Computed values

| compound | case | functional | result |
|---|---|---|---|
| [Ti(H3SiO4)(OH)5]²⁻(aq) | octahedral, singlet, ligand bound by 1 O, protonated at O ×3; ligand, in any protonation state: silicate | B3LYP-D4/C-PCM with 12 explicit outer waters | average Ti–O bond distance to the ligand 1.936 Å; Ti–O(H) bond length (avg.) 1.980 Å; count of donated hydrogen bonds to outer-sphere water 3; hydrogen-bond number NHB (donor: outer waters, acceptor: solute) 10 |
| [Ti(H2PO2)(OH)3(H2O)2]⁰(aq) | octahedral, singlet, ligand bound by 1 O; ligand, in any protonation state: hypophosphite | B3LYP-D4/C-PCM with 12 explicit outer waters | average Ti–O bond distance to the ligand 2.076 Å; Ti–O(H) bond length (avg.) 1.844 Å; mean bond length ⟨Ti–Ow⟩ 2.188 Å; count of donated hydrogen bonds to outer-sphere water 5; hydrogen-bond number NHB (donor: outer waters, acceptor: solute) 5 |
| [Ti(HCO3)(OH)3(H2O)2]⁰(aq) | octahedral, singlet, ligand bound by 1 O, protonated at O; ligand, in any protonation state: carbonate | B3LYP-D4/C-PCM with 12 explicit outer waters | average Ti–O bond distance to the ligand 2.063 Å; Ti–O(H) bond length (avg.) 1.851 Å; mean bond length ⟨Ti–Ow⟩ 2.157 Å; count of donated hydrogen bonds to outer-sphere water 7; hydrogen-bond number NHB (donor: outer waters, acceptor: solute) 4 |